First-principles data

Within r²SCAN shifted to the HSE06 gap, Sr2SnIrO6 (space group P21/c) is found to have a n (λ = 589 nm, E at 16° to c) of 0.76, a b-axis refractive index at 589 nm of 1.28 and an index of refraction at 52° to the a-axis for a wavelength of 589 nm of 3.08.